{"compound": "ordered W0.5Mo0.5", "space_group": "Cmmm", "method": "r2SCAN meta-GGA", "enthalpy of formation [eV per atom]": 0.0}
{"compound": "BaAg2SnS4", "space_group": "I222", "method": "a photodiode's simulation (drift-diffusion, with HSE06's gap and AMSET on r2SCAN's bands)", "bandwidth (BW) as a photodiode [GHz]": 1.95, "bandwidth-efficiency product [GHz]": 1.95, "saturation current density J_sat [A/cm²]": 93.2, "quantum efficiency under 193 nm illumination [%]": 100}
{"compound": "TaVSi4", "space_group": "P2", "method": "r2SCAN, from the Fermi surface", "directionally averaged Drude plasma energy [eV]": 2.85}
{"compound": "pyrite-type MgSe2", "method": "r2SCAN+rVV10", "net spin moment [μ_B/atom]": 0.0}